CsAg3S2(100) slab (C2/m), thickness t = 21.9 Å / PBE+D4 / theoretical energy gap 0.47 eV
Ge3Si2C (P3m1), As-on-Ge substitution (next to 3 Ge and 1 Si), 1-in-12 replacement / GGA-PBEsol / ΔE_sub 0.08 eV
manganese aluminate spinel, Ag-on-Mn substitution, 1-in-8 replacement / AM05 (remark: doubtful: it includes the strain energy of another functional's geometry) / ΔE_sub 3.14 eV
C15 CaAl2 (Fd-3m), neutral antisite Al on the Ca sublattice, Al-rich environment, 24 atoms per supercell / SevenNet-l3i5 (machine-learned potential) / defect formation energy 0.60 eV
perovskite cadmium metastannate(001) slab, thickness t = 8.2 Å / GGA-PBEsol / electron affinity χ 5.89 eV
WMoS3Te (Pmn21) / HSE06@PBE / theoretical energy gap 1.08 eV
marcasite-type ruthenium diarsenide (Pnnm), neutral O interstitial, simulation box of 24 atoms / GGA-PBEsol / largest displacement of a host atom 0.277 Å
ZnCr2O2Se2 (Cm), neutral vacancy on the Se sublattice (site 1 of 3), simulation box of 28 atoms / r2SCAN+rVV10 / total spin magnetic moment of the cell 26 μ_B / maximum local spin moment 2.969 μ_B